First-principles data

[ωB97X-D3(BJ)] gaseous CHClI2⁻, doublet, in loosely held pieces, anion of: chlorodiiodomethane: Hirshfeld charge q(C) = -0.14 e, Hirshfeld charge q(H) = 0.04 e, Hirshfeld charge q(Cl) = -0.05 e, least positive Hirshfeld charge at a single I center = -0.84 e, most positive iodine Hirshfeld atomic charge = -0.02 e, Hirshfeld Nα − Nβ for the C atom = 0.67